DFT results

With r²SCAN, we obtain for ZrNiPdSn (#216) a ⟨V_Bader⟩(Zr) of 13.6 Å³, a ⟨V_Bader⟩(Ni) of 15.2 Å³, a ⟨V_Bader⟩(Pd) of 18.8 Å³ and a ⟨V_Bader⟩(Sn) of 19.3 Å³.

Calculations on HfTi2As (Cmcm) with r²SCAN yield a ⟨V_Bader⟩(Hf) of 18.8 Å³, a ⟨V_Bader⟩(Ti) of 14.1 Å³ and a ⟨V_Bader⟩(As) of 23.0 Å³.

With r²SCAN+rVV10, we obtain for C19H13ClO2 (#4) a ⟨V_Bader⟩(C) of 10.2 Å³, a ⟨V_Bader⟩(H) of 6.2 Å³, a ⟨V_Bader⟩(O) of 16.3 Å³ and a ⟨V_Bader⟩(Cl) of 30.0 Å³.

Calculations on KSr2IO6 (#14) with r²SCAN yield a ⟨V_Bader⟩(K) of 17.4 Å³, a ⟨V_Bader⟩(Sr) of 17.5 Å³, a ⟨V_Bader⟩(I) of 8.4 Å³ and a ⟨V_Bader⟩(O) of 15.4 Å³.

With r²SCAN, we obtain for RhPdAl4 (C2/m) a ⟨V_Bader⟩(Rh) of 26.6 Å³, a ⟨V_Bader⟩(Pd) of 24.4 Å³ and a ⟨V_Bader⟩(Al) of 8.7 Å³.

With r²SCAN, we obtain for TiCoIrSn (F-43m) a ⟨V_Bader⟩(Ti) of 9.6 Å³, a ⟨V_Bader⟩(Co) of 13.1 Å³, a ⟨V_Bader⟩(Ir) of 22.1 Å³ and a ⟨V_Bader⟩(Sn) of 16.1 Å³.

With r²SCAN+rVV10, we obtain for Nb4MoSe10 (#160) a ⟨V_Bader⟩(Nb) of 13.8 Å³, a ⟨V_Bader⟩(Mo) of 14.5 Å³ and a ⟨V_Bader⟩(Se) of 26.1 Å³.

Calculations on LaCoNiGe2 (I-4m2) with r²SCAN yield a ⟨V_Bader⟩(La) of 20.9 Å³, a ⟨V_Bader⟩(Co) of 14.0 Å³, a ⟨V_Bader⟩(Ni) of 14.3 Å³ and a ⟨V_Bader⟩(Ge) of 18.9 Å³.

With r²SCAN, we obtain for Ag2InS3 (Cc) a ⟨V_Bader⟩(Ag) of 21.6 Å³, a ⟨V_Bader⟩(In) of 19.1 Å³ and a ⟨V_Bader⟩(S) of 27.1 Å³.

With r²SCAN+rVV10, we obtain for CaZn3Sb3 (P63/m) a ⟨V_Bader⟩(Ca) of 15.6 Å³, a ⟨V_Bader⟩(Zn) of 18.1 Å³ and a ⟨V_Bader⟩(Sb) of 38.6 Å³.

Calculations on Y3SnN (#63) with r²SCAN yield a ⟨V_Bader⟩(Y) of 18.4 Å³, a ⟨V_Bader⟩(Sn) of 41.3 Å³ and a ⟨V_Bader⟩(N) of 16.9 Å³.

With r²SCAN+rVV10, we obtain for C9H16N2O3 (#2) a ⟨V_Bader⟩(C) of 7.3 Å³, a ⟨V_Bader⟩(H) of 6.1 Å³, a ⟨V_Bader⟩(O) of 16.9 Å³ and a ⟨V_Bader⟩(N) of 11.3 Å³.

With r²SCAN, we obtain for Ru3Sn7 (#229) a ⟨V_Bader⟩(Ru) of 19.4 Å³ and a ⟨V_Bader⟩(Sn) of 21.3 Å³.

With r²SCAN, we obtain for NaGaCl2F2 (Cmcm) a ⟨V_Bader⟩(Na) of 9.3 Å³, a ⟨V_Bader⟩(Ga) of 9.7 Å³, a ⟨V_Bader⟩(Cl) of 32.6 Å³ and a ⟨V_Bader⟩(F) of 16.9 Å³.

Calculations on Sc3Rh5Pd2P2 (#139) with r²SCAN yield a ⟨V_Bader⟩(Sc) of 10.3 Å³, a ⟨V_Bader⟩(Rh) of 16.4 Å³, a ⟨V_Bader⟩(Pd) of 22.8 Å³ and a ⟨V_Bader⟩(P) of 14.4 Å³.

With r²SCAN, we obtain for Sr3CuGe3 (#12) a ⟨V_Bader⟩(Sr) of 20.7 Å³, a ⟨V_Bader⟩(Cu) of 21.9 Å³ and a ⟨V_Bader⟩(Ge) of 33.5 Å³.

With r²SCAN, we obtain for Ti2Ni9Ge (#123) a ⟨V_Bader⟩(Ti) of 8.8 Å³, a ⟨V_Bader⟩(Ni) of 11.7 Å³ and a ⟨V_Bader⟩(Ge) of 12.5 Å³.

With r²SCAN+U, we obtain for BiCu3Co4O12 (Im-3) a ⟨V_Bader⟩(Bi) of 14.0 Å³, a ⟨V_Bader⟩(Cu) of 8.5 Å³, a ⟨V_Bader⟩(Co) of 7.0 Å³ and a ⟨V_Bader⟩(O) of 9.7 Å³.

Calculations on ScPdZnGa (#216) with r²SCAN yield a ⟨V_Bader⟩(Sc) of 10.6 Å³, a ⟨V_Bader⟩(Pd) of 20.9 Å³, a ⟨V_Bader⟩(Zn) of 15.8 Å³ and a ⟨V_Bader⟩(Ga) of 16.3 Å³.

With r²SCAN, we obtain for α-BaCr2O7 a ⟨V_Bader⟩(Ba) of 24.1 Å³, a ⟨V_Bader⟩(Cr) of 7.3 Å³ and a ⟨V_Bader⟩(O) of 17.3 Å³.

Calculations on Sr8PdPtAu2 (#10) with r²SCAN yield a ⟨V_Bader⟩(Sr) of 29.9 Å³, a ⟨V_Bader⟩(Pd) of 58.1 Å³, a ⟨V_Bader⟩(Pt) of 58.0 Å³ and a ⟨V_Bader⟩(Au) of 62.4 Å³.

With r²SCAN+rVV10, we obtain for Rb2Hg2ThI6 (#12) a ⟨V_Bader⟩(Rb) of 31.7 Å³, a ⟨V_Bader⟩(Hg) of 44.8 Å³, a ⟨V_Bader⟩(Th) of 23.0 Å³ and a ⟨V_Bader⟩(I) of 53.6 Å³.

With r²SCAN, we obtain for Pd8SnGe2 (C2/m) a ⟨V_Bader⟩(Pd) of 16.3 Å³, a ⟨V_Bader⟩(Sn) of 16.4 Å³ and a ⟨V_Bader⟩(Ge) of 12.4 Å³.

Calculations on CaRh2Si2 (#139) with r²SCAN yield a ⟨V_Bader⟩(Ca) of 12.8 Å³, a ⟨V_Bader⟩(Rh) of 19.9 Å³ and a ⟨V_Bader⟩(Si) of 15.2 Å³.

Calculations on YNi2Al5 (#139) with r²SCAN yield a ⟨V_Bader⟩(Y) of 15.4 Å³, a ⟨V_Bader⟩(Ni) of 21.1 Å³ and a ⟨V_Bader⟩(Al) of 13.3 Å³.

With r²SCAN+rVV10, we obtain for LaAlTe3 (#62) a ⟨V_Bader⟩(La) of 23.0 Å³, a ⟨V_Bader⟩(Al) of 8.3 Å³ and a ⟨V_Bader⟩(Te) of 39.5 Å³.

Calculations on Na3MoF7 (#8) with r²SCAN+U yield a ⟨V_Bader⟩(Na) of 8.4 Å³, a ⟨V_Bader⟩(Mo) of 10.5 Å³ and a ⟨V_Bader⟩(F) of 15.2 Å³.

Calculations on Sr2Rh4IrSn3 (#115) with r²SCAN yield a ⟨V_Bader⟩(Sr) of 18.3 Å³, a ⟨V_Bader⟩(Rh) of 22.2 Å³, a ⟨V_Bader⟩(Ir) of 23.3 Å³ and a ⟨V_Bader⟩(Sn) of 21.4 Å³.

Calculations on KCa2Cd2Sb3 (#62) with r²SCAN+rVV10 yield a ⟨V_Bader⟩(K) of 21.1 Å³, a ⟨V_Bader⟩(Ca) of 15.6 Å³, a ⟨V_Bader⟩(Cd) of 24.1 Å³ and a ⟨V_Bader⟩(Sb) of 44.2 Å³.

Calculations on Na2Lu3(TeO3)4I3 (#13) with r²SCAN yield a ⟨V_Bader⟩(Na) of 9.1 Å³, a ⟨V_Bader⟩(Lu) of 12.0 Å³, a ⟨V_Bader⟩(Te) of 18.5 Å³, a ⟨V_Bader⟩(I) of 42.1 Å³ and a ⟨V_Bader⟩(O) of 14.3 Å³.

With r²SCAN, we obtain for AgZn2F6 (P42/mnm) a ⟨V_Bader⟩(Ag) of 15.0 Å³, a ⟨V_Bader⟩(Zn) of 8.7 Å³ and a ⟨V_Bader⟩(F) of 13.3 Å³.

With r²SCAN, we obtain for Y2RhIrB2N2 (#115) a ⟨V_Bader⟩(Y) of 13.5 Å³, a ⟨V_Bader⟩(Rh) of 15.5 Å³, a ⟨V_Bader⟩(Ir) of 18.0 Å³, a ⟨V_Bader⟩(B) of 5.2 Å³ and a ⟨V_Bader⟩(N) of 15.7 Å³.